mBEEF gives CdLaAg2 (R-3m) a calculated band gap of 0.0 eV.

DFT-PBEsol gives Ag$_2$CdSiSSe$_3$ (Cm) a volume of 24 Å^3/atom.

PET-OMat-S (machine-learned potential) gives VNi$_2$Sn (Fm$\bar{3}$m) (keeping the NbNi$_2$Sn lattice) (remark: without LO-TO splitting) a highest Γ-point phonon frequency of 171 cm⁻¹.

DFT-PBEsol predicts that BaZnGe (P$\bar{6}$m2) (remark: doubtful) has a phonon-limited basal-plane resistivity at 300 K of 91.59 μΩ·cm, a phonon-limited resistivity along the c axis at 300 K of 505.2 μΩ·cm, an electron-phonon mass enhancement parameter λ of 0.360 and a mean free path of electrons at 300 K of 16.66 nm.

SevenNet-0 (machine-learned potential) gives TaPtAl (F$\bar{4}$3m) (remark: without LO-TO splitting) a highest Γ-point phonon frequency of 277 cm⁻¹.

SCAN+rVV10 predicts that Ru$_2$N (R$\bar{3}$m) (under an applied pressure of 8 GPa) has a volume of 11 Å^3/atom.

DFT (LDA) predicts that Ba$_2$ScZrO$_6$ (Fm$\bar{3}$m) has a bulk elastic modulus of 153 GPa.

SevenNet-l3i5 (machine-learned potential) gives Sc3CoRuNi (I4/mmm) a bulk elastic modulus of 122 GPa.